r2SCAN gives La2Ru2Si2C (C2/m) a 11 component of the elastic stiffness tensor in Voigt notation of 229 GPa, a 12 component of the elastic stiffness tensor in Voigt notation of 73.7 GPa, a 13 component of the elastic stiffness tensor in Voigt notation of 44.4 GPa, a 22 component of the elastic stiffness tensor in Voigt notation of 205 GPa, a 23 component of the elastic stiffness tensor in Voigt notation of 85.3 GPa and a 33 component of the elastic stiffness tensor in Voigt notation of 150 GPa. r2SCAN predicts that SrSiO3 (Pna2_1) has a 44 component of the elastic stiffness tensor in Voigt notation of 5.5 GPa, a 55 component of the elastic stiffness tensor in Voigt notation of 34.6 GPa and a 66 component of the elastic stiffness tensor in Voigt notation of 31.2 GPa. r2SCAN predicts that cobalt aluminum silicide (Co4Al5Si) (C2/m) has a 46 component of the elastic stiffness tensor in Voigt notation of -11.8 GPa. r2SCAN+U predicts that Sr6MnIn(BO3)6 (P-1) has a 44 component of the elastic stiffness tensor in Voigt notation of 59.1 GPa, a 55 component of the elastic stiffness tensor in Voigt notation of 45.9 GPa, a 66 component of the elastic stiffness tensor in Voigt notation of 56.8 GPa, a 14 component of the elastic stiffness tensor in Voigt notation of 8.1 GPa, a 15 component of the elastic stiffness tensor in Voigt notation of 3.1 GPa and a 16 component of the elastic stiffness tensor in Voigt notation of 15.6 GPa. r2SCAN+rVV10 predicts that palladium platinum telluride (PdPtTe3) (R-3m) has a 11 component of the elastic stiffness tensor in Voigt notation of 153 GPa, a 12 component of the elastic stiffness tensor in Voigt notation of 58.6 GPa, a 13 component of the elastic stiffness tensor in Voigt notation of 39.1 GPa, a 33 component of the elastic stiffness tensor in Voigt notation of 63.7 GPa, a 44 component of the elastic stiffness tensor in Voigt notation of 35.9 GPa and a 14 component of the elastic stiffness tensor in Voigt notation of 20.3 GPa. r2SCAN+rVV10 gives BaLaAgSe2S (Cmcm) a 44 component of the elastic stiffness tensor in Voigt notation of 21.3 GPa, a 55 component of the elastic stiffness tensor in Voigt notation of 28.4 GPa and a 66 component of the elastic stiffness tensor in Voigt notation of 36.1 GPa. r2SCAN+rVV10 gives C6H15NO8 (P21) a 11 component of the elastic stiffness tensor in Voigt notation of 29.5 GPa, a 12 component of the elastic stiffness tensor in Voigt notation of 20.5 GPa, a 13 component of the elastic stiffness tensor in Voigt notation of 14.9 GPa, a 22 component of the elastic stiffness tensor in Voigt notation of 83.8 GPa, a 23 component of the elastic stiffness tensor in Voigt notation of 12.3 GPa and a 33 component of the elastic stiffness tensor in Voigt notation of 29.1 GPa. r2SCAN predicts that magnesium titanium sulfide (MgTi2S4) (C2/m) has a 46 component of the elastic stiffness tensor in Voigt notation of -3.2 GPa.